reaction AlH(EtCp)* → AlH* + (EtCp)* on Al/Ir-terminated IrAl(110)
functional: harmonic transition-state theory on r2SCAN+rVV10//rev-vdW-DF2
remark: the same calculation in rev-vdW-DF2 missed its lab check on barriers
log₁₀ of the forward rate constant k_f (s⁻¹) at 200 °C: 8.1
log₁₀ of the forward rate constant k_f (s⁻¹) at 300 °C: 9.1
log₁₀ of the forward rate constant k_f (s⁻¹) at 400 °C: 9.7
300 °C reverse rate constant per site at unit coverages, log10(k/s⁻¹): 9.5